Simulation summary

compound  system  functional  remark  result
zincblende AlN with 33.3% Nd cation substitution  fully relaxed, single Al<sub>32</sub>Nd<sub>16</sub>N<sub>48</sub> SQS  r2SCAN+rVV10  -  average effective coordination number of Al 3.9; d<sub>mean</sub>(Al), bond length 1.924 angstrom; average effective coordination number of Nd 4.0; d<sub>mean</sub>(Nd), bond length 2.321 angstrom; average effective coordination number of N 3.1; d<sub>mean</sub>(N), bond length 1.959 angstrom
Al<sub>0.67</sub>Sc<sub>0.33</sub>N:Ca,Si (4.17 and 4.17 cat%, respectively), layered hexagonal structure with the layers fixed flat  fully relaxed, single Al<sub>28</sub>Sc<sub>16</sub>Si<sub>2</sub>Ca<sub>2</sub>N<sub>48</sub> SQS  r2SCAN+rVV10  -  average effective coordination number of Al 4.6; d<sub>mean</sub>(Al), bond length 1.978 angstrom; average effective coordination number of Sc 4.8; d<sub>mean</sub>(Sc), bond length 2.114 angstrom; average effective coordination number of Si 4.5; d<sub>mean</sub>(Si), bond length 1.874 angstrom
(Al,Sc):HfO<sub>2</sub>, tetragonal P42/nmc, 6.25% Al plus 6.25% Sc cation-site substitution with compensating vacancies on 3.12% of O sites  fully relaxed, single Hf<sub>28</sub>Al<sub>2</sub>Sc<sub>2</sub>O<sub>62</sub> SQS  r2SCAN+rVV10  the tetragonal cell is distorted, and is tetragonal only on average  average effective coordination number of Al 4.0; d<sub>mean</sub>(Al), bond length 1.800 angstrom; average effective coordination number of Hf 6.6; d<sub>mean</sub>(Hf), bond length 2.127 angstrom; average effective coordination number of Sc 6.1; d<sub>mean</sub>(Sc), bond length 2.147 angstrom
baddeleyite-type (P21/c) HfO<sub>2</sub> with Al substituting 6.25% of the cations, dopant-compensating vacancies on 1.56% of the O sites and additional uncompensated vacancies on 3.12% of the O sites  fully relaxed, single Hf<sub>30</sub>Al<sub>2</sub>O<sub>61</sub> SQS  r2SCAN+rVV10  -  average effective coordination number of Al 5.2; d<sub>mean</sub>(Al), bond length 1.919 angstrom; average effective coordination number of Hf 6.4; d<sub>mean</sub>(Hf), bond length 2.116 angstrom; average effective coordination number of O 3.3; d<sub>mean</sub>(O), bond length 2.103 angstrom
Sc-substituted wurtzite AlN (8.33% cation-site substitution)  fully relaxed, single Al<sub>44</sub>Sc<sub>4</sub>N<sub>48</sub> SQS  r2SCAN+rVV10  -  average effective coordination number of Al 4.0; d<sub>mean</sub>(Al), bond length 1.894 angstrom; average effective coordination number of Sc 4.0; d<sub>mean</sub>(Sc), bond length 2.055 angstrom; average effective coordination number of N 3.9; d<sub>mean</sub>(N), bond length 1.902 angstrom
In-substituted wurtzite Al<sub>0.67</sub>Sc<sub>0.33</sub>N (8.33% cation-site substitution)  fully relaxed, single Al<sub>28</sub>Sc<sub>16</sub>In<sub>4</sub>N<sub>48</sub> SQS  r2SCAN+rVV10  -  average effective coordination number of Al 4.0; d<sub>mean</sub>(Al), bond length 1.911 angstrom; average effective coordination number of Sc 4.0; d<sub>mean</sub>(Sc), bond length 2.079 angstrom; average effective coordination number of In 4.0; d<sub>mean</sub>(In), bond length 2.131 angstrom
hafnium-doped rocksalt Al<sub>0.75</sub>Sc<sub>0.25</sub>N, dopant site fraction 12.5%, compensating cation-vacancy site fraction 4.17%  fully relaxed, single Al<sub>28</sub>Sc<sub>12</sub>Hf<sub>6</sub>N<sub>48</sub> SQS  r2SCAN+rVV10  -  average effective coordination number of Al 5.7; d<sub>mean</sub>(Al), bond length 2.066 angstrom; average effective coordination number of Sc 5.8; d<sub>mean</sub>(Sc), bond length 2.176 angstrom; average effective coordination number of Hf 5.8; d<sub>mean</sub>(Hf), bond length 2.154 angstrom
aluminum- and yttrium-doped Pca2_1 HfO<sub>2</sub> with the two dopants on 6.25% and 6.25% of the cation sites respectively and 3.12% of the O sites vacant for charge compensation  fully relaxed, single Hf<sub>28</sub>Al<sub>2</sub>Y<sub>2</sub>O<sub>62</sub> SQS  r2SCAN+rVV10  the polar phase is strongly distorted  average effective coordination number of Al 4.6; d<sub>mean</sub>(Al), bond length 1.864 angstrom; average effective coordination number of Hf 6.5; d<sub>mean</sub>(Hf), bond length 2.123 angstrom; average effective coordination number of Y 6.8; d<sub>mean</sub>(Y), bond length 2.296 angstrom
Al<sub>0.67</sub>Sc<sub>0.33</sub>N:Ca,Hf (2.08 and 2.08 cat%, respectively), layered hexagonal structure with the layers fixed flat  fully relaxed, single Al<sub>30</sub>Sc<sub>16</sub>HfCaN<sub>48</sub> SQS  r2SCAN+rVV10  -  average effective coordination number of Al 4.5; d<sub>mean</sub>(Al), bond length 1.980 angstrom; average effective coordination number of Sc 4.8; d<sub>mean</sub>(Sc), bond length 2.116 angstrom; average effective coordination number of Ca 4.9; d<sub>mean</sub>(Ca), bond length 2.256 angstrom
NaCl-type AlN with 8.33% Mg and 8.33% Si substitution on the cation sublattice  fully relaxed, single Al<sub>40</sub>Mg<sub>4</sub>Si<sub>4</sub>N<sub>48</sub> SQS  r2SCAN+rVV10  -  average effective coordination number of Al 5.9; d<sub>mean</sub>(Al), bond length 2.018 angstrom; average effective coordination number of Si 5.9; d<sub>mean</sub>(Si), bond length 1.935 angstrom; average effective coordination number of Mg 6.0; d<sub>mean</sub>(Mg), bond length 2.101 angstrom
rock salt AlN with Li on 4.17% of the cation sites and Ti on 8.33% of the cation sites  stress-free, one quasi-random Al42Ti4Li2N48 cell  r2SCAN+rVV10  -  average effective coordination number of Al 5.9; d<sub>mean</sub>(Al), bond length 2.021 angstrom; average effective coordination number of Li 6.0; d<sub>mean</sub>(Li), bond length 2.120 angstrom; average effective coordination number of Ti 5.8; d<sub>mean</sub>(Ti), bond length 2.036 angstrom
monoclinic (P21/c) HfO2 with Al on 6.25% of the cation sites and compensating vacancies on 1.56% of the O sites  clamped to the polar phase's (111) plane at +2% biaxial strain, in its own lowest orientation, one quasi-random Hf30Al2O63 cell  r2SCAN+rVV10  -  average effective coordination number of Al 5.4; d<sub>mean</sub>(Al), bond length 1.946 angstrom; average effective coordination number of Hf 6.6; d<sub>mean</sub>(Hf), bond length 2.117 angstrom; average effective coordination number of O 3.3; d<sub>mean</sub>(O), bond length 2.104 angstrom